DFT results

## tetragonal ordered In0.5Al0.5Se in #122, at 1 GPa
r2SCAN meta-GGA results
hole mass (harmonic mean over directions): 0.452 m_e

## orthorhombic Ca3SnF2 in #63, at 0.5 GPa
HSE06 hybrid DFT results
remark: doubtful
mean electron effective mass: 0.51 electron masses